Calculated properties

α-GaN by TM → theoretical max. energy gap near E<sub>F</sub> 1.919 eV, theoretical E<sub>gap</sub> (HOMO-LUMO) 1.919 eV; vs experiment: band gap = 3.4 eV (bulk)